BaIrAs2 (space group R-3m) by PBEsol → θ$_{D}$^el 260.9 K
Ca$_{3}$GaHg$_{2}$ (space group P4/mmm) by HSE06 → lowest optical phonon frequency at Γ (imaginary shown as negative) 45.85 cm-1
AgHfTa (space group P4/nmm) by MACE-MPA-0 (machine-learned potential) → modulus of rigidity (Hill average) 42.69 GPa, polycrystalline Young's modulus (Hill) 114.9 GPa, C11 155.1 GPa, C12 115.0 GPa, C13 106.3 GPa, C33 149.8 GPa
AgO$_{2}$Sr (space group P4/mmm) by optPBE-vdW (remark: without LO-TO splitting) → highest Γ-point phonon frequency 529 cm-1
AsBaF (space group Cmcm), (001) plane strained biaxially by +2% by r2SCAN → volume per atom 24.8 Å³ per atom
Ba (space group Im-3m), -1.5% biaxial strain in the (001) plane by PBEsol → ab-plane ρ × λ 23.06 10⁻¹⁶ Ω m², c-axis resistivity scaling figure of merit (ρ$_{0λ}$) 21.72 10⁻¹⁶ Ω m², E(ε) − E(0) 0.862 meV atom⁻¹, mean biaxial stress (tension positive) -0.166 GPa
NNi$_{3}$Sn (space group Pm$\bar{3}$m) by MACE-MPA-0 (machine-learned potential) → volume per atom 11.9 Å³ per atom
AlIn$_{3}$Te$_{6}$ (space group R3) by LDA → volume per atom 30.0 Å³ per atom
Sr2ScRuO6 (space group Fm-3m) by MACE-MPA-0 (machine-learned potential) (remark: not the ground state) → modulus of rigidity (Hill average) 75.91 GPa, polycrystalline Young's modulus (Hill) 194.8 GPa, C11 277.9 GPa, C12 85.31 GPa, C44 64.69 GPa, Poisson's ratio (Voigt–Reuss–Hill average) 0.283
Al$_{3}$Rh$_{4}$Ti (space group P4/mmm) by N12 → formation energy from the elements -1.02 eV atom⁻¹
Cd$_{5}$S$_{2}$Te$_{3}$ (space group I$\bar{4}$m2) by r2SCAN → volume per atom 31.0 Å³ per atom
Co$_{3}$FeN$_{2}$Ni$_{2}$Zn$_{2}$ (space group Fmmm) by PBEsol → electronic density of states near the Fermi level (within about 0.4 eV) 0.954 states/eV per atom, spin polarization around the Fermi energy -25.85 %, modulus of rigidity (Hill average) 84.78 GPa, polycrystalline Young's modulus (Hill) 222.6 GPa, frequency of the highest optical mode at Γ in the computed cell 732.0 cm-1, largest local magnetic moment (spin contribution) 1.683 μ_B
Zn2CdHgS3Se (space group Pm), -1.2% biaxial strain in the (001) plane by GW (G₀W₀@HSE06) → theoretical minimum direct band gap 1.847 eV
AlAuS$_{2}$ (space group I$\bar{4}$2d) by r2SCAN → density 5.742 g cm⁻³, mean NN distance 2.327 Å, a-axis lattice constant 5.621 Å, cell length c 10.55 Å, mean Au-site bond distance (CN = 4) 2.520 Å
FeLiO$_{6}$SnZr (space group R3) by HSE06 (remark: not the ground state) → magnetic moment per atom 0.50 μB per atom
Mg4STe2Se (space group Pm, #6) by TM → mixing enthalpy with respect to Amm2 Mg$_{4}$STe$_{3}$ and Amm2 Mg$_{4}$SSe$_{3}$ 16.33 meV atom⁻¹
Al$_{2}$Ru$_{4}$TiW (space group P4/mmm) by PBEsol (remark: doubtful) → ab-plane electron-phonon resistivity at room temperature 26.23 μΩ-cm, c-axis electron-phonon resistivity at room temperature 23.33 μΩ-cm, electron-phonon coupling constant λ 0.095, electronic mean free path at room temperature 26.20 nm
CrO$_{2}$Sn (space group P6$_{3}$/mmc) by r2SCAN → volume per atom 13.3 Å³ per atom
O$_{2}$SrZn (space group R$\bar{3}$m) by TASK → directionally averaged hole effective mass (harmonic mean) 1.464 m_e
As$_{2}$In$_{7}$P$_{4}$Sb (space group R3m) by r2SCAN → density 5.116 g cm⁻³, mean NN distance 2.593 Å, a-axis lattice constant 4.280 Å, cell length c 73.60 Å, mean In-site bond distance (CN = 4) 2.626 Å
Cs$_{2}$I$_{6}$KTl$_{3}$ (space group Cm) by PBEsol → average high-frequency dielectric constant 4.088, direction-averaged n(0) 2.022
BBr$_{2}$MgNaO$_{3}$Zn (space group R3) by SevenNet-l3i5 (machine-learned potential) → modulus of rigidity (Hill average) 11.93 GPa, polycrystalline Young's modulus (Hill) 31.42 GPa, C11 75.38 GPa, C12 31.57 GPa, C13 13.77 GPa, C33 27.86 GPa
AgAl$_{3}$Ni$_{2}$ (space group Cmmm) by PBEsol → lowest optical phonon frequency at Γ (imaginary shown as negative) 66.36 cm-1
Co$_{4}$NiTa (space group F$\bar{4}$3m) by PET-OMat-S (machine-learned potential) → lowest optical phonon frequency at Γ (imaginary shown as negative) 74.50 cm-1
CuP$_{3}$Si$_{2}$ (space group Imm2) by PBEsol → formation energy from the elements -0.23 eV atom⁻¹
HfN$_{4}$TiZr$_{2}$ (space group Pmmm) by r2SCAN → density 8.468 g cm⁻³, mean NN distance 2.236 Å, a-axis lattice constant 3.187 Å, cell parameter along the b axis 4.498 Å, cell length c 6.360 Å, mean Ti-site bond distance (CN = 6) 2.252 Å
Ca$_{3}$Ge$_{2}$Mg$_{3}$O$_{2}$ (space group Fmm2) by r2SCAN → electronic density of states near the Fermi level (within about 0.4 eV) 0.074 states/eV per atom, frequency of the highest optical mode at Γ in the computed cell 446.5 cm-1, mixing enthalpy with respect to Imma Ca$_{3}$GeO and Imma Mg$_{3}$GeO 25.62 meV atom⁻¹
Ag$_{4}$MgSc (space group F$\bar{4}$3m) by PBEsol → K$_{0}$ 95 GPa
AsIn$_{4}$Sb$_{3}$ (space group Pmm2) by r²SCAN+D4 → formation energy from the elements -0.25 eV atom⁻¹
FeHf$_{4}$ (space group I4/m), under 6 GPa pressure by LDA → electronic density of states near the Fermi level (within about 0.2 eV) 1.144 states/eV per atom, largest local magnetic moment (spin contribution) 0.008 μ_B
Sr2SeTe (space group P4/mmm) by PBEsol → theoretical energy band gap 1.73 eV
AgCu$_{3}$Pt$_{2}$ (space group P4/mmm) by EAM (force field) (remark: doubtful: it relaxed to a cell whose proportions differ from the given one's by over 8%) → modulus of rigidity (Hill average) 49.36 GPa, polycrystalline Young's modulus (Hill) 133.3 GPa, C11 227.3 GPa, C12 90.24 GPa, C13 131.2 GPa, C33 178.2 GPa